DFT results

Within DFT (r2SCAN), a 2D form of ordered GeTe0.5Se0.5 (remark: doubtful) is found to have a CBM depth below vacuum of 3.45 eV.
Within SCAN, a 2D form of gallium monoselenide (GaSe) is found to have a CBM depth below vacuum of 3.60 eV.
Within DFT (r2SCAN), a 2D form of SnSiSSe3 (remark: doubtful) is found to have a CBM depth below vacuum of 5.60 eV.
A 2D form of FePS4 was studied in DFT (LDA), where its CBM depth below vacuum equals 5.16 eV.
A 2D form of WSSe was studied in DFT (PBE) (remark: doubtful), where its CBM depth below vacuum equals 4.10 eV.
Within DFT (PBE), a 2D form of ZrSSe (in the PtSSe lattice) is found to have a CBM depth below vacuum of 5.22 eV.
Within DFT (r2SCAN), a 2D form of Sn2Pt2S4Te3Se (remark: doubtful: the k-points may have missed a band edge, or a crossing of bands) is found to have a CBM depth below vacuum of 4.74 eV.
Within DFT (PBEsol), a 2D form of ordered Sn0.5Ge0.5Se2 (in-plane strain: +2.4%, biaxial) is found to have a CBM depth below vacuum of 5.63 eV.
A 2D form of tungsten(IV) telluride (WTe2) was studied in revPBE, where its CBM depth below vacuum equals 3.58 eV.
Within HSE03, a 2D form of SnYSbTe4 (remark: doubtful) is found to have a CBM depth below vacuum of 5.30 eV.
A 2D form of NbWReS6 (in-plane strain: +1.2%, biaxial) was studied in DFT (r2SCAN), where its CBM depth below vacuum equals 4.71 eV.
Within DFT (PBE), a 2D form of Sc2SeTe2 (remark: doubtful) is found to have a CBM depth below vacuum of 4.68 eV.
Within HSE06@PBE, a 2D form of WMoS2Te2 (in-plane strain: +4.8%, biaxial) is found to have a CBM depth below vacuum of 4.18 eV.
Within DFT (PBEsol), a sheet of ZnH2O2 is found to have a CBM depth below vacuum of 1.51 eV.
A 2D form of PbFI (in-plane strain: -0.75%, biaxial) was studied in DFT (r2SCAN), where its CBM depth below vacuum equals 4.09 eV.
A 2D form of HfSn3S7Se was studied in DFT (PBE), where its CBM depth below vacuum equals 5.84 eV.
A 2D form of ordered MoS0.5Se1.5 (in-plane strain: +1.5%, biaxial) was studied in DFT (PBE) (remark: doubtful), where its CBM depth below vacuum equals 4.38 eV.
A sheet of CdMnCl4 was studied in hybrid DFT (HSE06), where its CBM depth below vacuum equals 3.14 eV.
Within DFT (PBE), a 2D form of ScGe2SbS5 (in-plane strain: +0.5%, biaxial) (remark: doubtful) is found to have a CBM depth below vacuum of 5.57 eV.
Within DFT (r2SCAN), a sheet of HfPtSSe3 (remark: doubtful) is found to have a CBM depth below vacuum of 4.84 eV.
A sheet of In3Al2GaSe6 (+2.25% uniaxial strain along a shortest lattice vector, other dimensions held) was studied in DFT (LDA) (remark: doubtful), where its CBM depth below vacuum equals 4.90 eV.
A 2D form of zinc gallium sulfide (ZnGa2S4) was studied in PBE+D3, where its CBM depth below vacuum equals 3.84 eV.
Within rVV10, a sheet of Ge2MoCrTe6 (+2% uniaxial strain in its plane, at right angles to a shortest lattice vector) is found to have a CBM depth below vacuum of 4.92 eV.
Within rev-vdW-DF2, a 2D form of gallium monosulfide (GaS) (in-plane strain: +3%, biaxial) (remark: doubtful: the cell isn't fully relaxed) is found to have a CBM depth below vacuum of 4.51 eV.
A 2D form of Sb2SeTe2 was studied in hybrid DFT (HSE06) (remark: doubtful), where its CBM depth below vacuum equals 3.98 eV.
A 2D form of indium(II) selenide (InSe) was studied in PBE0@PBE, where its CBM depth below vacuum equals 3.74 eV.
A 2D form of CNH6F was studied in HSEsol (remark: doubtful), where its CBM depth below vacuum equals 2.46 eV.
Within DFT (r2SCAN), a 2D form of NaGaI4 is found to have a CBM depth below vacuum of 4.97 eV.
A 2D form of ordered W0.5Mo0.5S2 was studied in DFT (PBEsol), where its CBM depth below vacuum equals 4.21 eV.
Within DFT (PBE), a 2D form of ZrAsBr (remark: doubtful) is found to have a CBM depth below vacuum of 4.38 eV.
Within DFT (PBE), a 2D form of indium(II) sulfide (InS) is found to have a CBM depth below vacuum of 3.76 eV.
Within DFT (PBE), a sheet of La2SSe2 is found to have a CBM depth below vacuum of 4.57 eV.